First-principles data

Within r²SCAN, LaPdTl [P-62m, no. 189] is found to have an rms displacement of La along c at 298 K of 0.094 angstrom, a u$_{rms}$ of La perpendicular to c at 298 K of 0.103 angstrom, an rms displacement of Pd along c at 298 K of 0.111 angstrom, a u$_{rms}$ of Pd perpendicular to c at 298 K of 0.113 angstrom, an rms displacement of Tl along c at 298 K of 0.112 angstrom and a u$_{rms}$ of Tl perpendicular to c at 298 K of 0.100 angstrom.

tavorite LiV(PO$_4$)F was studied in r²SCAN+U, where its rms displacement of Li along the a axis at 298 K equals 0.123 angstrom, its r.m.s. amplitude of vibration of lithium parallel to the b axis at 298 K equals 0.115 angstrom, its rms displacement of Li along c at 298 K equals 0.177 angstrom, its rms displacement of V along the a axis at 298 K equals 0.068 angstrom, its r.m.s. amplitude of vibration of vanadium parallel to the b axis at 298 K equals 0.062 angstrom and its rms displacement of V along c at 298 K equals 0.066 angstrom.

Within r²SCAN+rVV10, K$_2$LiInAs$_2$ [Cmce, no. 64] is found to have an rms displacement of K along the a axis at 298 K of 0.141 angstrom, a r.m.s. amplitude of vibration of potassium parallel to the b axis at 298 K of 0.137 angstrom, an rms displacement of K along c at 298 K of 0.136 angstrom, an rms displacement of Li along the a axis at 298 K of 0.138 angstrom, a r.m.s. amplitude of vibration of lithium parallel to the b axis at 298 K of 0.149 angstrom and an rms displacement of Li along c at 298 K of 0.137 angstrom.

Within r²SCAN+U, SrLaFeSnO$_6$ [Pc, no. 7] is found to have an rms displacement of Sr along the a axis at 298 K of 0.078 angstrom, a r.m.s. amplitude of vibration of strontium parallel to the b axis at 298 K of 0.082 angstrom, an rms displacement of Sr along c at 298 K of 0.079 angstrom, an rms displacement of La along the a axis at 298 K of 0.073 angstrom, a r.m.s. amplitude of vibration of lanthanum parallel to the b axis at 298 K of 0.077 angstrom and an rms displacement of La along c at 298 K of 0.074 angstrom.

Within r²SCAN+rVV10, CuZrF$_6$·4H$_2$O [P2$_1$/c, no. 14] is found to have an rms displacement of O along the a axis at 298 K of 0.153 angstrom, a r.m.s. amplitude of vibration of oxygen parallel to the b axis at 298 K of 0.132 angstrom, an rms displacement of O along c at 298 K of 0.145 angstrom, an rms displacement of H along the a axis at 298 K of 0.218 angstrom, a r.m.s. amplitude of vibration of hydrogen parallel to the b axis at 298 K of 0.185 angstrom and an rms displacement of H along c at 298 K of 0.182 angstrom.

Zn$_3$GaCr$_8$S$_{16}$ [R3m, no. 160] was studied in r²SCAN, where its rms displacement of Zn along c at 298 K equals 0.089 angstrom, its u$_{rms}$ of Zn perpendicular to c at 298 K equals 0.088 angstrom, its rms displacement of Ga along c at 298 K equals 0.081 angstrom, its u$_{rms}$ of Ga perpendicular to c at 298 K equals 0.080 angstrom, its rms displacement of Cr along c at 298 K equals 0.073 angstrom and its u$_{rms}$ of Cr perpendicular to c at 298 K equals 0.073 angstrom.

Within r²SCAN+U, Ba3CrZr2O9 [C2/m] is found to have an rms displacement of Ba along the a axis at 298 K of 0.075 angstrom, a r.m.s. amplitude of vibration of barium parallel to the b axis at 298 K of 0.075 angstrom, an rms displacement of Ba along c at 298 K of 0.076 angstrom, an rms displacement of Cr along the a axis at 298 K of 0.056 angstrom, a r.m.s. amplitude of vibration of chromium parallel to the b axis at 298 K of 0.058 angstrom and an rms displacement of Cr along c at 298 K of 0.058 angstrom.

Zn$_2$MnSbO$_6$ [P1, no. 1] was studied in r²SCAN+U, where its rms displacement of Zn along the a axis at 298 K equals 0.074 angstrom, its r.m.s. amplitude of vibration of zinc parallel to the b axis at 298 K equals 0.071 angstrom, its rms displacement of Zn along c at 298 K equals 0.090 angstrom, its rms displacement of Mn along the a axis at 298 K equals 0.059 angstrom, its r.m.s. amplitude of vibration of manganese parallel to the b axis at 298 K equals 0.062 angstrom and its rms displacement of Mn along c at 298 K equals 0.058 angstrom.

Within r²SCAN, ordered Ba$_{0.5}$Ca$_{0.5}$RuO$_4$ [R-3, no. 148] is found to have an rms displacement of O along c at 298 K of 0.145 angstrom and a u$_{rms}$ of O perpendicular to c at 298 K of 0.139 angstrom.

Within r²SCAN+U, AgCuFeF$_6$ [C2/c, no. 15] is found to have an rms displacement of Fe along the a axis at 298 K of 0.108 angstrom, a r.m.s. amplitude of vibration of iron parallel to the b axis at 298 K of 0.104 angstrom, an rms displacement of Fe along c at 298 K of 0.138 angstrom, an rms displacement of F along the a axis at 298 K of 0.144 angstrom, a r.m.s. amplitude of vibration of fluorine parallel to the b axis at 298 K of 0.140 angstrom and an rms displacement of F along c at 298 K of 0.164 angstrom.

Sm2Be2GeO7 [P-421m] was studied in r²SCAN, where its rms displacement of Sm along c at 298 K equals 0.066 angstrom, its u$_{rms}$ of Sm perpendicular to c at 298 K equals 0.061 angstrom, its rms displacement of Be along c at 298 K equals 0.068 angstrom, its u$_{rms}$ of Be perpendicular to c at 298 K equals 0.073 angstrom, its rms displacement of Ge along c at 298 K equals 0.058 angstrom and its u$_{rms}$ of Ge perpendicular to c at 298 K equals 0.055 angstrom.

AlC$_4$N$_2$H$_4$Br$_3$ [C2/c, no. 15] was studied in r²SCAN+rVV10, where its rms displacement of N along the a axis at 298 K equals 0.136 angstrom, its r.m.s. amplitude of vibration of nitrogen parallel to the b axis at 298 K equals 0.159 angstrom, its rms displacement of N along c at 298 K equals 0.140 angstrom, its rms displacement of H along the a axis at 298 K equals 0.280 angstrom, its r.m.s. amplitude of vibration of hydrogen parallel to the b axis at 298 K equals 0.238 angstrom and its rms displacement of H along c at 298 K equals 0.233 angstrom.

Within r²SCAN, Na$_3$AuS$_2$ [R-3c, no. 167] is found to have an rms displacement of Na along c at 298 K of 0.144 angstrom, a u$_{rms}$ of Na perpendicular to c at 298 K of 0.145 angstrom, an rms displacement of Au along c at 298 K of 0.102 angstrom, a u$_{rms}$ of Au perpendicular to c at 298 K of 0.128 angstrom, an rms displacement of S along c at 298 K of 0.103 angstrom and a u$_{rms}$ of S perpendicular to c at 298 K of 0.135 angstrom.

BaAgAuS$_2$ [Cmme, no. 67] was studied in r²SCAN, where its rms displacement of Ag along the a axis at 298 K equals 0.150 angstrom, its r.m.s. amplitude of vibration of silver parallel to the b axis at 298 K equals 0.152 angstrom, its rms displacement of Ag along c at 298 K equals 0.164 angstrom, its rms displacement of Ba along the a axis at 298 K equals 0.131 angstrom, its r.m.s. amplitude of vibration of barium parallel to the b axis at 298 K equals 0.154 angstrom and its rms displacement of Ba along c at 298 K equals 0.107 angstrom.

Ba$_3$Te$_2$O$_9$ [P6$_3$/mmc, no. 194] was studied in r²SCAN, where its rms displacement of Ba along c at 298 K equals 0.102 angstrom, its u$_{rms}$ of Ba perpendicular to c at 298 K equals 0.091 angstrom, its rms displacement of Te along c at 298 K equals 0.074 angstrom, its u$_{rms}$ of Te perpendicular to c at 298 K equals 0.068 angstrom, its rms displacement of O along c at 298 K equals 0.097 angstrom and its u$_{rms}$ of O perpendicular to c at 298 K equals 0.101 angstrom.

Within r²SCAN, Cu3Mo2O9 [P-1] is found to have an rms displacement of O along the a axis at 298 K of 0.126 angstrom, a r.m.s. amplitude of vibration of oxygen parallel to the b axis at 298 K of 0.144 angstrom and an rms displacement of O along c at 298 K of 0.126 angstrom.

K$_2$Mn$_3$V$_2$O$_8$(CO$_3$) [P6$_3$/m, no. 176] was studied in r²SCAN+U, where its rms displacement of C along c at 298 K equals 0.095 angstrom, its u$_{rms}$ of C perpendicular to c at 298 K equals 0.087 angstrom, its rms displacement of O along c at 298 K equals 0.109 angstrom and its u$_{rms}$ of O perpendicular to c at 298 K equals 0.103 angstrom.

β-Ca$_2$SiO$_4$ [P2$_1$/c, no. 14] was studied in r²SCAN, where its rms displacement of O along the a axis at 298 K equals 0.091 angstrom, its r.m.s. amplitude of vibration of oxygen parallel to the b axis at 298 K equals 0.089 angstrom and its rms displacement of O along c at 298 K equals 0.096 angstrom.

Within r²SCAN, LaYCu$_2$O$_2$S$_2$ [P4mm, no. 99] is found to have an rms displacement of O along c at 298 K of 0.093 angstrom, a u$_{rms}$ of O perpendicular to c at 298 K of 0.075 angstrom, an rms displacement of S along c at 298 K of 0.093 angstrom and a u$_{rms}$ of S perpendicular to c at 298 K of 0.098 angstrom.

sternbergite (AgFe$_2$S$_3$) [Cmce, no. 64] was studied in r²SCAN, where its rms displacement of S along the a axis at 298 K equals 0.115 angstrom, its r.m.s. amplitude of vibration of sulfur parallel to the b axis at 298 K equals 0.122 angstrom and its rms displacement of S along c at 298 K equals 0.133 angstrom.

Mg$_2$TiSiN$_4$ [Pmn2$_1$, no. 31] was studied in r²SCAN, where its rms displacement of Si along the a axis at 298 K equals 0.057 angstrom, its r.m.s. amplitude of vibration of silicon parallel to the b axis at 298 K equals 0.057 angstrom, its rms displacement of Si along c at 298 K equals 0.061 angstrom, its rms displacement of N along the a axis at 298 K equals 0.067 angstrom, its r.m.s. amplitude of vibration of nitrogen parallel to the b axis at 298 K equals 0.066 angstrom and its rms displacement of N along c at 298 K equals 0.072 angstrom.

Zr$_3$Pd$_4$Bi$_2$Sb$_2$ [I-42m, no. 121] was studied in r²SCAN, where its rms displacement of Sb along c at 298 K equals 0.072 angstrom and its u$_{rms}$ of Sb perpendicular to c at 298 K equals 0.084 angstrom.

Within r²SCAN+rVV10, stibioclaudetite (SbAsO$_3$) is found to have an rms displacement of Sb along the a axis at 298 K of 0.103 angstrom, a r.m.s. amplitude of vibration of antimony parallel to the b axis at 298 K of 0.119 angstrom, an rms displacement of Sb along c at 298 K of 0.108 angstrom, an rms displacement of As along the a axis at 298 K of 0.103 angstrom, a r.m.s. amplitude of vibration of arsenic parallel to the b axis at 298 K of 0.106 angstrom and an rms displacement of As along c at 298 K of 0.098 angstrom.

BiMgRuO6 [P-31c] was studied in r²SCAN, where its rms displacement of Bi along c at 298 K equals 0.092 angstrom, its u$_{rms}$ of Bi perpendicular to c at 298 K equals 0.063 angstrom, its rms displacement of Mg along c at 298 K equals 0.084 angstrom, its u$_{rms}$ of Mg perpendicular to c at 298 K equals 0.085 angstrom, its rms displacement of Ru along c at 298 K equals 0.071 angstrom and its u$_{rms}$ of Ru perpendicular to c at 298 K equals 0.059 angstrom.